Simulation summary

Formula & Space group & Case & Method & Closest P···O contact distance among O atoms adjacent to P or to its site before relaxation [Å] & P–O stretching force constant for the nearest O among the neighbors of P and of its initial site [eV/Å²] & d(P–O) for the 2nd closest O neighboring P or its starting site [Å] & Spring constant for stretching between phosphorus and the 2nd closest oxygen atom adjacent to it or to its initial position [eV/Å²] \\
\hline
monoclinic HfO$_2$ & P2$_1$/c & P$_{\mathrm{O}}$, O site with CN = 3, charge q = -1, P off-site in the optimized geometry & PBEsol & 2.75 & 3.8 & 2.92 & 2.7 \\